| compound | symmetry | case | method | result |
|---|---|---|---|---|
| Sc5O2 | C2/c | carbon at the oxygen position (CO), 12.5% C-doped | LDA | DOS within ~0.4 eV of E_F 1.109 states/eV per atom |
| La2Pd4InAl | P-3m1 | (10-10) surface, 11.7 Å film | r²SCAN | work function Φ 3.29 eV |
| Y3Au2Ag3 | P31m | neutral H interstitial, 24-atom cell, from the pure elements | GGA-PBEsol | E_form -0.38 eV |
| K2PdF3Br(0 1 0) slab | Amm2 | 9.9 Å thin film | HSE | ionisation energy 6.07 eV |